DFT results

| compound | case | method | remark | result |
|---|---|---|---|---|
| ZnO | Cu–Li complex (Cu_Zn–Li_i), charge +1, spin 1/2, about C1 symmetry, nucleus: Cu with 4 O at 1.87 to 2.29 Å and 1 Li at 2.41 Å, part of the defect and with the most spin | DD-PBE0 on HSE06 geometries | transition-metal guests' couplings missed their lab check; much of the isotropic part may be the PAW potential's error; the orbital term is left out, and may be large | isotropic ⁶³Cu hyperfine coupling a -168 MHz |
| baddeleyite-type HfO2 | Mg–Cu complex (Mg_Hf–Cu_i), charge +2, spin 1/2, about C1 symmetry, nucleus: Cu with 4 O at 1.81 to 1.84 Å, 1 Mg at 2.49 Å and 1 Hf at 2.65 Å, part of the defect, 3.57 Å from the atom with the most spin | HSE06 | transition-metal guests' couplings missed their lab check | isotropic ⁶³Cu hyperfine coupling a -6.70 MHz; axial ⁶³Cu hyperfine coupling b (A∥ = a + 2b) -0.49 MHz |